First-principles data

| formula | symmetry | theory | remark | mixing energy relative to CdAl2O4 and CdAl2S4 in the Fd-3m structure [meV atom⁻¹] |
|---|---|---|---|---|
| Al2CdS2O2 | Imma, no. 74 | r²SCAN | doubtful: the cell and its end members may not have kept one structure | 212.6 |
| Al4Cd2S7O | R3m, no. 160 | GGA-PBEsol | - | 81.06 |